First-principles data

We ran HSE06 on the (100) surface of CaMnAsH (space group P4/nmm) (5.7 Å film) (remark: doubtful) and found that its work function is 2.96 eV.
When the (110) surface of Al (space group I4/mmm) (4.0 Å film) is calculated with AM05, the work function is 4.14 eV. Experiment gives Al (fcc, Fm-3m) a work function of 4.28 eV ((110) face).